Simulation summary

A neutral Ag$_{\mathrm{Al}}$ center (site 3 of 3) in YAg$_{7}$Al$_{5}$ [C2] (relative to the pure elements, supercell of 26 atoms) was studied in PBEsol, where its formation enthalpy equals 0.32 eV.
Within HSE06, a neutral V$_{\mathrm{Al}}$ center (site 1 of 6) in Ir$_{3}$RhAl$_{6}$ [P3m1] (relative to the pure elements, supercell of 30 atoms) (remark: doubtful: it includes the strain energy of another functional's geometry) is found to have a formation enthalpy of 3.45 eV.